Calculated properties

- Ba2Zn3As2O2 in I4/mmm, -3% biaxial strain in the (100) plane: PET-MAD-S 1.6 (machine-learned potential) ΔE vs. the undeformed cell 13.59 meV atom⁻¹, ⟨σ∥⟩ (tension positive) -3.872 GPa
- Fe₂Co in R32, rhombohedral, -0.75% (0001) biaxial strain: GGA-PBEsol electronic density of states near the Fermi level (within about 0.2 eV) 1.400 states/eV per atom, ⟨σ∥⟩ (tension positive) -5.288 GPa
- CsKHCl in P4mm, tetragonal, +2.4% [001] uniaxial strain, lateral dimensions fixed: r²SCAN (remark: doubtful) harmonic mean of the directional hole effective masses 1.218 m_e
- Sc4C3N in Pm-3m: MACE-MPA-0 (machine-learned potential) bulk elastic modulus 154 GPa
- SnWTe₄ in P2/m, monoclinic: PET-OMAD-S (machine-learned potential) softest optical mode frequency at q = 0 (negative if unstable) 45.26 1/cm
- CdHgS₂ in P3m1, trigonal, -2% [11-20] uniaxial strain: PET-OMat-S (machine-learned potential) ΔE vs. the undeformed cell 1.522 meV atom⁻¹, σ (uniaxial, tension positive) -0.932 GPa
- antifluorite K₂ReCl₆ in Fm-3m, cubic: GGA-PBE (remark: not the ground state) E_form -1.30 eV atom⁻¹; vs expt.: formation enthalpy = -1333 kJ/mol
- InScN₂ in P-4m2, tetragonal, -0.5% (001) biaxial strain: GW (G0W0 from PBE) calculated direct band gap 2.724 eV